DFT results

formula; space group; system; method; remark; result; experiment
I4/mmm VNi3(101) on P63mc ZnO(10-10); -; -; r²SCAN+rVV10 with HSE06 band edges; this method failed a lab check: a barrier's change between two metals on one substrate; "φBn -0.443 eV; φBp 2.96 eV"; -
Fm-3m Al(111) on I222 Ag2BaSnSe4(001), fit 3; -; -; r²SCAN+rVV10 with HSE06 band edges; this method failed a lab check: a barrier's change between two metals on one substrate; "φBn 0.720 eV; φBp 0.152 eV"; -
Mo3Ge (100) [Pm-3n]/Ni (100) [Fm-3m] interface; -; -; r²SCAN+rVV10; -; "W_sep 4.77 J/m^2; shortest nearest-neighbor distance across the interface 2.34 angstrom; ΔΦ (Mo3Ge relative to Ni) -0.375 eV"; -
AgBr (100) [Fm-3m]/NaBr (100) [Fm-3m] heterostructure, lattice match 2; -; -; r²SCAN+rVV10 with HSE06 band edges; -; "valence band offset ΔEv (positive if lower in NaBr) 1.73 eV; conduction band offset ΔEc (positive if lower in NaBr) -1.66 eV"; -
Fm-3m CaS(100) on I4/mmm Ca4As2O(001); -; -; r²SCAN+rVV10 with HSE06 band edges; -; "valence band offset ΔEv (positive if lower in Ca4As2O) -1.74 eV; conduction band offset ΔEc (positive if lower in Ca4As2O) -0.203 eV"; -
C2/c Y2SiO5(20-1) on P42/mcm AgTaF6(110); -; -; r²SCAN+rVV10 with HSE06 band edges; -; "valence band offset ΔEv (positive if lower in AgTaF6) 0.129 eV; conduction band offset ΔEc (positive if lower in AgTaF6) 1.49 eV"; -
Au (100) [Fm-3m]/YSF (10-10) [P6_3/mmc] interface; -; -; r²SCAN+rVV10; -; "shortest nearest-neighbor distance across the interface 2.46 angstrom; interface dipole potential step ΔV 0.381 eV"; -
P21/m ZrS3(001) on P63/mmc CuAlO2(11-20); -; -; r²SCAN+rVV10; -; "W_sep 0.483 J/m^2; shortest nearest-neighbor distance across the interface 2.69 angstrom; interface dipole potential step ΔV 0.00202 eV"; -
HfSe3 (001) [P2_1/m]/BiVO4 (010) [C2/c] heterostructure; -; -; r²SCAN+rVV10 with HSE06 band edges; -; "valence band offset ΔEv (positive if lower in BiVO4) 1.92 eV; conduction band offset ΔEc (positive if lower in BiVO4) -0.389 eV"; -
6R-CaSi2; R-3m; -; r²SCAN; -; "ρ 2.44 g/cc; signed distance to the hull of all other phases (positive above) -16 meV atom⁻¹; atomization energy per atom 4.24 eV atom⁻¹; electronic DOS g(EF) 0.15 per eV per atom"; density 2.5 g/cm³ (C12)
Ga0.8125Al0.1875N/Ga0.1875Al0.8125N, (0001) orientation, at the in-plane lattice constant of AlN; -; -; HSE06 with spin–orbit coupling; this method failed a lab check: barrier for holes; valence band offset ΔEv (positive if lower in Ga0.1875Al0.8125N) 0.646 eV; -
N2NbO2Ta; No. 12; -; r²SCAN+rVV10; -; "adhesion energy per unit area on Ag(001) calculated with r2SCAN+rVV10 0.75 J/m^2; excess energy per unit area of the interface with silver (001) at the r²SCAN+rVV10 level 1.65 J/m^2; wetting ratio with the silver (001) surface calculated using r2SCAN with the rVV10 van der Waals correction 0.29"; -
Cu(001) on W2C(101) (ζ-Fe2N structure); -; -; r²SCAN+rVV10; -; "W_sep 3.44 J/m^2; work of adhesion (limited to the metal's work of cohesion) 3.44 J/m^2; equilibrium contact angle 45.3 degrees; separation between the metal and substrate slabs 1.53 angstrom"; -
XeF2 (211) [I4/mmm]/SiO2 (10-11) [P3_221] heterostructure, lattice match 3; -; -; r²SCAN+rVV10 with HSE06 band edges; -; "valence band offset ΔEv (positive if lower in SiO2) 1.90 eV; conduction band offset ΔEc (positive if lower in SiO2) -2.08 eV"; -
Cu3Au (100) [Pm-3m]/LaSF (001) [P4/nmm] interface; -; -; r²SCAN+rVV10; this method failed a lab check: work of separation; W_sep 1.46 J/m^2; -
SrO (100) [Fm-3m]/LiCl (100) [Fm-3m] interface; -; -; r²SCAN+rVV10; -; "W_sep 0.719 J/m^2; shortest nearest-neighbor distance across the interface 2.35 angstrom; interface dipole potential step ΔV -2.68 eV"; -
P6/mmm SrPd5(10-10) on I4/mmm Sr2ZnN2(110); -; -; r²SCAN+rVV10; -; "shortest nearest-neighbor distance across the interface 2.07 angstrom; interface dipole potential step ΔV 2.55 eV"; -
Zr3GeO8 (001) [I-42m]/CaO (100) [Fm-3m] heterostructure; -; -; r²SCAN+rVV10 with HSE06 band edges; -; "valence band offset ΔEv (positive if lower in CaO) -2.69 eV; conduction band offset ΔEc (positive if lower in CaO) -2.29 eV"; -
Re (0001) [P6_3/mmc]/RbHoSe2 (0001) [R-3m] interface; -; -; r²SCAN+rVV10; -; "shortest nearest-neighbor distance across the interface 3.48 angstrom; interface dipole potential step ΔV 3.24 eV"; -
BL IrTe2; -; -; r²SCAN+rVV10; -; "interlayer normal stiffness 117 GPa/nm; interfacial shear stiffness 45.4 GPa/nm; vertical distance between the layers' facing surface atoms 2.68 angstrom"; -
MgBr2/WS2 heterobilayer; -; -; r²SCAN+rVV10; -; "areal binding energy 12.5 meV Å⁻²; separation between the two sheets 3.57 angstrom; potential step due to the interface dipole -0.0559 eV"; -
LiI (110) [Fm-3m]/CuGaSe2 (101) [I-42d] interface; -; -; r²SCAN+rVV10; -; "W_sep 0.470 J/m^2; shortest nearest-neighbor distance across the interface 2.47 angstrom; interface dipole potential step ΔV -0.438 eV"; -
BiTaO4 (110) [Pnna]/AlGaN2 (010) [Pmc2_1] [wurtzite (10-10)] heterostructure, lattice match 2; -; -; r²SCAN+rVV10 with HSE06 band edges; -; "valence band offset ΔEv (positive if lower in AlGaN2) -1.04 eV; conduction band offset ΔEc (positive if lower in AlGaN2) -1.22 eV"; -
Mg/InGaP2 (001) interface; -; -; r²SCAN; -; energy per unit interface area -0.190 J/m^2; -
NiB (110) [Cmcm]/WO3 (001) [P4/nmm] interface; -; -; r²SCAN+rVV10; -; "shortest nearest-neighbor distance across the interface 1.40 angstrom; interface dipole potential step ΔV -1.58 eV"; -
La2Si2O7 (011) [P2_1/c]/ZnSiN2 (010) [Pna2_1] interface; -; -; r²SCAN+rVV10; -; "W_sep 1.22 J/m^2; shortest nearest-neighbor distance across the interface 1.90 angstrom; interface dipole potential step ΔV -3.00 eV"; -
Pbcn V2C(110) on Fd-3m Ge(110); -; -; r²SCAN+rVV10 with HSE06 band edges; this method failed a lab check: a barrier's change between two metals on one substrate; "φBn 0.679 eV; φBp -0.00777 eV"; -
Pnma PtSi(011) on Cmcm Ta3N5(001); -; -; r²SCAN+rVV10 with HSE06 band edges; this method failed a lab check: a barrier's change between two metals on one substrate; "φBn 0.0795 eV; φBp 2.16 eV"; -
Pbcn W2C(101) on Cmcm CaPtO3(010); -; -; r²SCAN+rVV10; -; "shortest nearest-neighbor distance across the interface 1.83 angstrom; interface dipole potential step ΔV -2.24 eV"; -
Ni6SiSn; No. 123; partner: Cu(111); PBEsol; -; "DFT-PBEsol W_adh for the interface with Cu(111) 3.29 J/m^2; PBEsol-calculated adhesion-to-cohesion ratio for contact with copper (111) 1.00; interface energy with Cu(111) (PBEsol) 0.27 J/m^2"; -
1L WSe2 on a Nb (100) electrode; -; -; r²SCAN+rVV10; -; "unrelaxed W_sep 1.43 J/m^2; sheet-to-surface distance 2.35 angstrom; contact work function 3.64 eV; ΔE_vac on adding the sheet 0.402 eV"; -
AlAsO4 (01-12) [P3_121]/SiO2 (10-11) [P3_221] interface, lattice match 2; -; -; r²SCAN+rVV10; -; shortest nearest-neighbor distance across the interface 1.57 angstrom; -